Simulation summary

[r2SCAN on HSE06 geometries] zinc oxide, point defect Au(Zn), charge 0, spin 1/2, about Cs symmetry, nucleus: Zn with 4 O at 1.95 to 2.02 Å, 2.97 Å from the atom with the most spin, mean of 2 alike: quadrupole coupling eQVzz/h of ⁶⁷Zn = 9.76 MHz, net spin on the atom (in its Voronoi cell) = 0.008 electrons
[PBEsol on HSE06 geometries] IGZO [#10], point defect Se(O), Ga and Zn ordered in rows, charge +1, spin 1/2, on the O site with 2 Ga and 2 Zn at a mean 2.03 Å, about Cs symmetry, nucleus: Zn with 4 O at 1.90 to 2.03 Å and 1 Se at 2.51 Å, 2.51 Å from the atom with the most spin (remark: this charge is never the stable one): quadrupole coupling eQVzz/h of ⁶⁷Zn = -9.19 MHz, net spin on the atom (in its Voronoi cell) = 0.058 electrons